crystal & system & functional & remark & effective coordination number of phosphorus & average first-shell bond length of P [Å] & effective coordination number of oxygen & average first-shell bond length of O [Å] \\
\hline
Hf₀.₅Zr₀.₅O₂, tetragonal, S.G. P42/nmc, cation sites 6.25% Y and 6.25% P & stress-free, one quasi-random Hf14Zr14Y2P2O64 cell & r²SCAN+rVV10 & the tetragonal cell is distorted, and is tetragonal only on average & 4.0 & 1.562 & 3.0 & 2.062 \\